Within HSE06 + transition-state theory with a kT/h prefactor, a Ge dangling bond with three Ge back-bonds in the near-interface region of Ge(001) covered by GeO2 (1.5 Å into the Ge from interface 2, total charge -1, reaction: Ge-H + H in a bond of the channel → bare Ge + H2) (remark: one path at one site in one model; the bonds that change differ from those named; may include a change elsewhere in the stack; not checked against measurements) is found to have a log10 of the zero-point-corrected forward rate per second (at 125 °C) of -2.7 and a log10 of the zero-point-corrected forward rate per second (at 400 °C) of 3.9. Within optB88-vdW//rev-vdW-DF2, the reaction Ru(CH2CHCHCH2)(PhEt)* → Ru(CH2CHCHCH2)* + PhEt* on Ru(0001) precovered with 10.1 H per nm² (1.59 nm² cell, PhEt: ethylbenzene) (remark: the same calculation in rev-vdW-DF2 missed its lab check on clean surfaces' barriers; the search may have missed a lower arrangement of the layer) is found to have an energy of the transition state relative to the gas-phase reactant of -2.61 eV. Within r2SCAN, a Si DB (back bonds: 2 Si, 1 O) + Br near the HfO2/Si(001) interface (0.5 Å beneath the top (001) surface of Si in contact with HfO2, interface 1) (remark: one site in one model; the site was built around H, so may be tight; a lower structure may be missing; the passivant also bonds to other atoms; not checked against measurements) is found to have a passivation reaction energy (negative if exothermic) exchanging atoms with Br2 molecules (Fermi level at mid-gap of Si) of -1.96 eV and a passivation reaction energy (negative if exothermic) from HBr, releasing 1/2 H2 (Fermi level at mid-gap of Si) of -1.42 eV. Within RPBE at r2SCAN's lattice, Mn on Ga's site next to interstitial Be in wurtzite GaN (P63mc) (charge +2, Cs symmetry) is found to have a mean distance from Be to 3 N neighbours (for the defect's Be) of 1.676 Å. Fe at an interstitial site in α-Al2O3 (q = +3, S = 1/2, no electron-phonon scattering, defect density 1e20 cm⁻³, orientational average) was studied in PBEsol (partly with r2SCAN force constants) + T-matrix and Boltzmann transport (remark: the same calculation in r2SCAN missed its lab check on dopants that give free carriers; the defect's scattering is probably a little low; leaves out scattering by the defect's spin or reorientation; sensitive to a small gap between the defect's levels), where its reduction of the lattice thermal conductivity at 300 K equals 28 % and its added thermal resistivity at 300 K equals 11 m K/kW. The reaction P=O + H2 → P(H)-OH of one molecule with one P=O bond in phosphosilicate glass with one P to eight Si (modelled as Si32P4O74) (at one 1.45 Å bond picked as typical, with the attacked P bonded to O at 1.45, O at 1.55, O at 1.58 and O at 1.58 Å, and the double bond's O to 1 P) was studied in PBE0-D3(BJ) on r2SCAN+rVV10 geometries (remark: the same calculation in r2SCAN+rVV10 missed its lab check on reaction energies; the glass is a bond-switching model), where its reaction energy (from the free gas and the empty glass, negative if favourable) equals 0.58 eV. The reaction N2H4 → NHNH2* + H* (dissociative adsorption) on bare Ge(100), with buckled dimers (p(2×2)) (in-plane supercell area 1.28 nm²) was studied in HSE06-D3(BJ)//r2SCAN+rVV10 (remark: not checked against measurements), where its adsorption energy before reaction (negative if bound) equals -1.37 eV, its reaction energy (from the separated reactants to the product) equals -0.88 eV and its reaction energy (from the separated reactants to the product, at the best site found) equals -1.30 eV. A regular Si-Si bond with added S (charge 0; 0.9 Å into the Si from the interface; nearest its centre are S at 0.8 Å, Si at 1.8 Å and Si at 1.8 Å) in a stack of nitrided SiO2 on Si(001) was studied in PBEsol on HSE06 geometries (remark: atoms' shifts narrowly missed their lab check; one small model of the interface), where its initial-state Si 2p binding-energy shift caused by the defect (one atom 3.4 Å from the defect's centre) equals 0.15 eV, its initial-state O 1s binding-energy shift caused by the defect (one atom 3.7 Å from the defect's centre) equals -0.07 eV, its initial-state Si 2p binding-energy shift caused by the defect (one atom 3.9 Å from the defect's centre) equals -0.02 eV, its initial-state Si 2p binding-energy shift caused by the defect (one atom 4.0 Å from the defect's centre, the lower in value of 2 sorts there) equals -0.16 eV, its initial-state Si 2p binding-energy shift caused by the defect (one atom 4.0 Å from the defect's centre, the higher in value of 2 sorts there) equals 0.00 eV and its initial-state O 1s binding-energy shift caused by the defect (one atom 4.1 Å from the defect's centre) equals 0.05 eV. The reaction SiCl4 → SiCl3* + Cl* (dissociative adsorption) on clean (0001) surface of Co (in-plane supercell area 0.84 nm²) was studied in r2SCAN+rVV10 (remark: other bonds change too), where its zero-point correction to the reaction energy (from the separated reactants to the product) equals -0.02 eV. Within G0W0@ωB97X-D3(BJ)//ωB97X-D3(BJ), gaseous TaF2Cl3 (name: trichlorodifluorotantalum) (remark: not checked against measurements) is found to have a binding energy of occupied level 1 (counted from the highest, with levels of like energy grouped) of 12.6 eV, a binding energy of occupied level 2 (counted from the highest, with levels of like energy grouped) of 12.8 eV, a binding energy of occupied level 3 (counted from the highest, with levels of like energy grouped) of 13.1 eV, a binding energy of occupied level 4 (counted from the highest, with levels of like energy grouped) of 14.4 eV, a binding energy of occupied level 5 (counted from the highest, with levels of like energy grouped) of 15.1 eV and a binding energy of occupied level 6 (counted from the highest, with levels of like energy grouped) of 15.3 eV. Within HISS, a Cl–C defect pair (Cl_{C}–C_{Si}) in 4H-SiC (h site of C, k site of Si, net magnetization 1 μB in the +2 charge state and 0 μB in the +1 charge state, +2 charge state in a metastable structure) (remark: such values missed their lab check) is found to have a vertical emission energy if radiative (electron capture at charge +2) of 0.74 eV, a vertical photoionization energy (electron release from charge +1) of 2.09 eV, a vertical emission energy if radiative (hole capture at charge +1) of 1.59 eV and a vertical photoionization energy (hole release from charge +2) of 2.94 eV. Ni (#225) (fully relaxed (110)[001] shear deformation) was studied in PBEsol (remark: past the first instability in PBEsol), where its stiffness of the softest long-wavelength acoustic wave (at 17.5% shear strain) equals -1.7 GPa, its stiffness of the softest long-wavelength acoustic wave (at 21% shear strain) equals -13.8 GPa, its stiffness of the softest long-wavelength acoustic wave (at 24.5% shear strain) equals -22.6 GPa and its stiffness of the softest long-wavelength acoustic wave (at 28% shear strain) equals -30.0 GPa. Within rev-vdW-DF2, an ordered monolayer of the carboxylic acid C3H6O2 (R-COOH → RCOO* + H*, R = ethyl, H* on a surface anion) on bare rutile TiO2(110) (packing density 5.23 molecules/nm², 2 per supercell) (remark: this kind of calculation missed its lab check; sensitive to the slab's thickness; not every molecule is bonded to the surface; protons moved, so the layer isn't quite the equation's product) is found to have a monolayer thickness (from the uncoated surface's top atom to the molecules', not counting H) of 4.3 Å. A vacancy–Al defect pair (V_{Zn}–Al_{Ga}) in ZnGaInO4 (#10) (cation-ordered structure, total magnetic moment 0 μB for q = 0 and 1 μB for q = -1, metastable configuration at q = 0) was studied in DD-r2SCAN (remark: one charge is never the lowest (negative U); may be a broken-symmetry spin state; such values missed their lab check), where its vertical emission energy if radiative (electron capture at charge 0) equals 1.16 eV, its vertical photoionization energy (electron release from charge -1) equals 3.64 eV, its vertical emission energy if radiative (hole capture at charge -1) equals 0.44 eV and its vertical photoionization energy (hole release from charge 0) equals 2.93 eV. A vacancy–N defect pair (V_{Al}–N_{i}) in TaAl3 (#139) (D022-type structure, Al vacancy at 4d) was studied in PBEsol (remark: not checked against measurements), where its formation energy relative to that of N's most stable site (extreme Al-rich limit, where a native defect costs no energy) equals 2.57 eV, its formation energy relative to that of N's most stable site (extreme Ta-rich limit, where a native defect costs no energy) equals 0.59 eV and its formation energy relative to that of N's most stable site (chemical potentials midway between their two extremes) equals 1.06 eV. Within HSE06 on r2SCAN geometries, an O atom (bonded to 3 Ga; 3.50 Å from the defect) at interstitial H (charge +1; as a hydroxyl; nearest metals Zn at 2.5 Å, Ga at 2.5 Å, Ga at 2.6 Å, Zn at 2.6 Å and Ga at 2.7 Å) in amorphous oxide with a metal composition of In:Ga:Zn = 1:4:1 (remark: such values missed their lab check; a learned potential made the glass; the sign means little, as η is near 1) is found to have a quadrupole coupling C_Q of ¹⁷O of 5.88 MHz. Within PBEsol, anatase TiO2 with 1 Y for Ti and 1 Sb for Ti in 16 formula units (lowest arrangement found, stress-free, space group C2) (remark: not checked against measurements) is found to have a lowest zone-center optical phonon (48-atom cell, no LO-TO splitting) of 56 cm-1 and a highest zone-center optical phonon (48-atom cell, no LO-TO splitting) of 826 cm-1. A C atom (in C2H5S; bonded to 3 H and C) of reacted EtSH (split into C2H5S (on C) and H (on C)) on diamond(100)-2×1, clean, symmetric-dimer model (surface concentration Γ = 0.99 nm⁻²) was studied in HSE06 ΔSCF on r2SCAN+rVV10 geometries (remark: not checked against measurements; other products may be lower), where its core-level C 1s binding-energy shift (relative to C bonded to 3 H and C in gaseous EtSH) equals -0.58 eV. Within ωB97M-V/SMD//B3LYP-D4, the intermediate in the aqueous cleavage of the Si-O bond of Si(CH3)2-O in the ring Si(CH3)2O(SiH2O) (a cluster model of a low-k organosilicate) by HF (3 further explicit waters, etchant at 1 mol/L, associative path; at this point: adduct) (remark: a structure keeps a stray imaginary mode) is found to have a Si-O Wiberg bond order (bond to the leaving group) of 0.61, an intrinsic atomic orbital charge on the central Si of 1.69 e, an intrinsic atomic orbital charge on the leaving O of -0.98 e and a Si-F Wiberg bond order (new bond) of 0.45. Within HSE06, an O atom (bonded to 3 Hf at 2.00 to 2.21 Å; 3.5 Å from the defect's centre; 4.4 Å into the amorphous Hf0.5Zr0.5O2 from the interface) at interstitial H (charge -1; 3.0 Å into the amorphous Hf0.5Zr0.5O2 from the interface) in a stack of amorphous Hf0.5Zr0.5O2 on amorphous SiO2 (remark: one small model of the interface) is found to have an intrinsic-atomic-orbital (IAO) charge of O (ground state) of -0.74 e. F on O's site next to a vacancy of Sc in cubic Sc2O3 (Ia-3) (charge -2, on the Sc site with 6 O at 2.12 Å, atom: Sc with 5 O at 1.97 to 2.18 Å and 1 F at 2.24 Å, 2.2 Å from the defect) was studied in HSE06 ΔSCF on r2SCAN geometries (remark: such values missed their lab check, which had only other elements), where its core-level Sc 2p binding-energy shift (relative to the same site in the perfect crystal) equals -0.46 eV and its core-level Sc 2p binding-energy shift (relative to the mean over Sc's sites in the perfect crystal) equals -0.49 eV. An I atom (bonded to Hf, and to Ta of the surface; one of 4 alike) of intact adsorbed HfI4 on uncovered, distorted (100) face of TaN in its cubic phase (surface concentration Γ = 0.65 nm⁻²) was studied in PBEsol ΔSCF on r2SCAN+rVV10 geometries (remark: not checked against measurements; the thin slab distorts; the surface is metastable, as it has a lower form; the slab is probably too thin, so it may be 0.4 eV off), where its core-level I 3d5/2 binding-energy shift (relative to I bonded to Hf in gaseous HfI4, after adding the adsorbate-free surface's work function) equals -2.43 eV. antipolar orthorhombic Pbca ZrO2 (polar-phase (101) in-plane lattice, ε∥ = +2%, this phase in its lowest-energy epitaxial orientation) was studied in PBEsol (remark: not checked against measurements), where its shortest edge of the pseudocubic cell equals 5.052 Å, its middle edge of the pseudocubic cell equals 5.152 Å and its longest edge of the pseudocubic cell equals 5.278 Å. an isolated Zn adatom on the bare InP(110) surface (no reaction with the surface) was studied in r2SCAN+rVV10 (remark: this method missed its lab check; the intact adatom is only metastable), where its binding energy against the free atom (positive if bound) equals 1.10 eV. Within r2SCAN+rVV10//rev-vdW-DF2, the reaction Rh(CH2CHCHCH2)(Cp)* → Rh(CH2CHCCH2)(Cp)* + H* on Rh(111) precovered with 10.2 O per nm² (slab cell with a surface area of 1.57 nm²) (remark: the same calculation in rev-vdW-DF2 missed its lab check on clean surfaces' barriers; any barrier to entering the layer is left out; the slab's lower magnetic state isn't used) is found to have an energy of the transition state relative to the gas-phase reactant of -0.76 eV. Within r2SCAN on HSE06 geometries, Cd on Si's site in zinc-blende SiGe (F-43m) (an ordered alloy, charge -1, spin 1/2, about Cs symmetry, nucleus: Ge with 4 Si at 2.39 to 2.40 Å, 3.79 Å from the atom with the most spin) (remark: sensitive to the k-mesh; the isotropic part lacks core polarization) is found to have an isotropic ⁷³Ge hyperfine coupling a of -7.03 MHz and an axial ⁷³Ge hyperfine coupling b (A∥ = a + 2b) of -1.97 MHz. Within LDA, ferroelectric orthorhombic HfO2 (space group Pca21) with 3.12% of the anion sites occupied by N and 3.12% by H (stress-free Hf32O60N2H2 supercell, uniform polarization switching through the Pbcm phase, oxygen passing through the cation planes) (remark: not checked against measurements) is found to have a switching barrier of 159.7 meV per formula unit, an energy of the reversed state relative to the start, with the dopants left in place of 13.9 meV per formula unit and a spontaneous polarization (half the charge switched along c) of 66.1 μC/cm². Within optB86b-vdW on r2SCAN geometries, Bi migration by the vacancy mechanism in TaC (Fm-3m) (on Ta's site, paired with a vacancy of Ta) (remark: not checked against measurements; a saddle isn't fully relaxed; activation energies built on it missed their lab check) is found to have a migration barrier (in all three dimensions) of 5.01 eV and a top of the highest hop in which the guest moves (above the lowest guest-vacancy pair) of 2.63 eV. Within r2SCAN, P occupying Ir sites at the coincidence-lattice interface of IrAl(110) against Ta-terminated TaN(0001) (WC structure) (one impurity atom per 1.14 nm², near-coincidence match of 9:16 surface cells, in-plane rotation 5.9°, misfit accommodated by straining TaN -0.4% and -4.2%) (remark: this method missed its lab check; an idealized interface, with no sites tried inside the TaN; the host has moments that may be an artifact; the conductor would break within itself first) is found to have a Rice-Wang change in the work of separation per solute atom (negative if embrittling) (solute on the TaN fracture surface) of -2.28 eV and a change in the work of separation per area (solute on the TaN fracture surface) of -0.32 J/m². the gas-phase dissociation BMe3(PMe3) → BMe3 + PMe3 was studied in PBE0-D3(BJ)//ωB97X-D3(BJ) (remark: not checked against measurements), where its bond dissociation energy at 0 K equals 0.83 eV. the reaction Al(Me-amd)I* → Al(Me-amd)* + I* on Al-terminated NiAl(100) (Me-amd: N,N'-dimethylacetamidinate) was studied in rev-vdW-DF2, where its Al-I distance in the transition state (breaking bond) equals 2.95 Å, its magnitude of the transition state's imaginary frequency (rigid slab) equals 41 cm-1, its net Bader charge on the adsorbate in the transition state equals -2.49 e and its zero-point correction to the forward barrier equals -0.03 eV. The etch reaction MnCl2(s) + 2 HCOOH(g) → Mn(HCOO)2(g) + 2 HCl(g) of bulk solid phase of MnCl2 (R-3m) was studied in RPBE//r2SCAN+rVV10 (remark: only r2SCAN+rVV10 has a lab check's verdict), where its overall reaction energy per atom removed equals 1.49 eV.